Computed values

1. monoclinic Bi1 Sb1 Te3 [No. 10], Sn_Sb defect: HSE acceptor level (1−/0) above Ev 0.00 eV, acceptor level (1−/0) below Ec 0.64 eV
2. Ti2Ni2GaSb [I-42d], (101) surface, ending in Ni over TiSb, Ni and TiGa, from the bulk band edges: r²SCAN electron affinity 3.82 eV
3. BiSe2 [C2/m]: r2SCAN+rVV10 energy cost of exfoliation per unit area (ΔE_exf) 24.3 meV Å⁻², E_exfoliation 141 meV atom⁻¹, E_exf (unrelaxed layer) 37.1 meV Å⁻²
4. triclinic P1 Pu1 S4 [No. 2]: r2SCAN+rVV10 energy above the ground-state hull 5 meV atom⁻¹, cohesive energy 4.35 eV/atom, density ρ 4.62 g/cm^3, energy of formation including the spin-orbit interaction -1.076 eV/atom